Formula & Space group & Functional & Remark & Result \\
\hline
intermetallic Ta$_3$Pd$_2$ & I4/mmm, #139 & r2SCAN & - & min. optical phonon freq. at Γ (imag. as negative) 100.5 cm^-1 \\
barium magnesium oxide BaMgO$_2$ & P4/nmm, #129 & MACE-MPA-0 (machine-learned potential) & - & E$_{form}$ -2.69 eV/atom \\
intermetallic BaPtGa$_3$ & I4mm, #107 & LDA (VWN) & - & DOS near E$_F$ (about ±0.2 eV) 0.496 states/eV per atom \\
AsBi$_2$GaIn$_2$ & Cm, #8 & HSE06 & - & DOS near E$_F$ (about ±0.2 eV) 0.329 states/eV per atom \\
intermetallic Sr$_4$IrAu & P4/mmm, #123 & PBEsol & - & DOS near E$_F$ (about ±0.2 eV) 0.211 states/eV per atom; Voigt–Reuss–Hill shear modulus 13.95 GPa; E$_{Hill}$ 37.03 GPa; stiffness matrix element C11 55.30 GPa; stiffness matrix element C12 39.32 GPa; stiffness matrix element C13 13.97 GPa \\
silver sodium tin iodide AgNaSn$_2$I$_6$ & R3, #146 & SCAN+rVV10 & doubtful: it includes the strain energy of another functional's geometry & E$_{form}$ -0.80 eV/atom \\
barium nickel tin oxide BaNi$_2$Sn$_2$O$_7$ & I4/mmm, #139 & PBEsol+U & not the ground state & maximum spin magnetic moment on a single atom 1.809 μ_B \\
yttrium palladium silicide YPd$_5$Si & P4/mmm, #123 & HISS & - & calculated energy gap 0.00 eV \\